Calculated properties

At the PET-MAD-S 1.6 (machine-learned potential) level, AlInGa6As8 (No. 121) shows a Voigt–Reuss–Hill shear modulus of 38.14 GPa, an E_VRH of 95.06 GPa, a highest Γ-point phonon frequency of the simulation cell of 364.0 cm^-1 and a ΔE_mix vs. P-4m2 InGa3As4 and P-4m2 AlGa3As4 of 0.568 meV/atom. At the PET-OMat-S (machine-learned potential) level, Zn7Hg2S3Te6 (No. 8) shows a Voigt–Reuss–Hill shear modulus of 20.45 GPa, an E_VRH of 53.23 GPa, a highest Γ-point phonon frequency of the simulation cell of 281.1 cm^-1, a ΔE_mix vs. P3m1 Hg3STe2 and P3m1 Zn3STe2 of 6.589 meV/atom, a polycrystalline Poisson's ratio ν (Hill average) of 0.302 and an aggregate compressional wave velocity VP of 3.551 km s⁻¹. At the PET-OMat-S (machine-learned potential) level, Ni3Sn2Sb2 (No. 12) shows a Voigt–Reuss–Hill shear modulus of 39.69 GPa and an E_VRH of 105.0 GPa. According to PET-OMAD-S (machine-learned potential), Cd2MgSeTe2 (P3m1) has a Voigt–Reuss–Hill shear modulus of 13.13 GPa, an E_VRH of 35.59 GPa, an elastic constant C11 of 62.92 GPa, an elastic constant C12 of 32.07 GPa, an elastic constant C13 of 28.46 GPa and an elastic constant C33 of 66.14 GPa. At the PET-OMat-S (machine-learned potential) level, W4Ta3Mo (No. 6) shows a Voigt–Reuss–Hill shear modulus of 92.79 GPa, an E_VRH of 246.5 GPa, a highest Γ-point phonon frequency of the simulation cell of 233.3 cm^-1, a ΔE_mix vs. Ama2 WMo and Ama2 WTa of -5.713 meV/atom, a polycrystalline Poisson's ratio ν (Hill average) of 0.328 and an aggregate compressional wave velocity VP of 4.673 km s⁻¹. At the MACE-MPA-0 (machine-learned potential) level, W3Ge2Si4 (No. 12) shows a Voigt–Reuss–Hill shear modulus of 177.1 GPa, an E_VRH of 433.3 GPa, a polycrystalline Poisson's ratio ν (Hill average) of 0.223, an aggregate compressional wave velocity VP of 6.846 km s⁻¹, a polycrystalline transverse sound velocity of 4.087 km s⁻¹ and a θD from elastic constants of 557.7 K. According to DFT-PBEsol, PbSn3O8 (No. 65) has a Voigt–Reuss–Hill shear modulus of 73.87 GPa and an E_VRH of 194.6 GPa. At the PET-OMat-S (machine-learned potential) level, NbW2CrP2 (P4mm) shows a Voigt–Reuss–Hill shear modulus of 120.7 GPa, an E_VRH of 301.7 GPa, an elastic constant C11 of 362.0 GPa, an elastic constant C12 of 132.0 GPa, an elastic constant C13 of 115.2 GPa and an elastic constant C33 of 361.4 GPa.